Formula, Space group, Functional, Remark, Calculated band gap [eV]
NdNbO4 (neodymium niobate), "C2/c, #15", GW (G0W0@r²SCAN), 4f levels left out, 5.8